formula & space group & method & remark & result & expt. \\
\hline
MoOCl3 & P-42_1m, #113 & r2SCAN+U+rVV10 & - & E_form -1.27 eV per atom & MoOCl3 (phase not stated): formation enthalpy -623.08 kJ/mol \\
Th5CdAs4 & R3m, #160 & r2SCAN+rVV10 & the magnetic order is undecided & largest site-resolved magnetic moment 0.11 μB; μ_0M_s 0.02 T; Fermi-level spin polarization magnitude 11 % & - \\
Zr3MoN6 & Pmn2_1, #31 & DFT (r2SCAN) & - & E_form -1.23 eV per atom & - \\
BaB3C2N & C2, #5 & DFT (r2SCAN) & - & theoretical density 3.66 g/cc; energy above the lowest-energy combination of other phases -1 meV/atom; atomization energy per atom 6.45 eV per atom; DOS at the Fermi level 0.06 per eV per atom & - \\
MgBe8C3N2 & I-4m2, #119 & diffusion Monte Carlo on cohesion (with LDA's fixed nodes, against r2SCAN) & - & DMC correction to the cohesive energy -0.29 eV per atom & - \\
ReCoCu2AuGe & P3m1 & DFT (r2SCAN) & - & E_form 0.27 eV per atom & - \\
CaZr(BO3)2 & R-3 & AFQMC on cohesion (with the RPA's size correction) & - & E_coh (AFQMC) 6.86 eV per atom; relative correlation contribution to the cohesive energy 27 % & - \\
Pd5As3 & Amm2 & r2SCAN+rVV10 & - & E_form -0.33 eV per atom & - \\
MgMn2SbN & P4/mmm, #123 & DFT (r2SCAN) & - & theoretical density 5.78 g/cc; energy above the lowest-energy combination of other phases 15 meV/atom; atomization energy per atom 3.59 eV per atom; DOS at the Fermi level 0.11 per eV per atom & - \\
ScMnInBi3 & P4/nmm, #129 & r2SCAN+rVV10 & - & theoretical density 9.38 g/cc; energy above the lowest-energy combination of other phases 150 meV/atom; atomization energy per atom 3.16 eV per atom; DOS at the Fermi level 0.55 per eV per atom & - \\
K8MnGa4Al3O16(OH)4 & P1, #1 & DFT (r2SCAN) & - & theoretical density 3.09 g/cc; energy above the lowest-energy combination of other phases 33 meV/atom; atomization energy per atom 4.48 eV per atom & - \\
BaLa2Re4O12 & Pm & hybrid DFT (HSE06) & - & theoretical density 9.07 g/cc; energy above the lowest-energy combination of other phases 130 meV/atom & - \\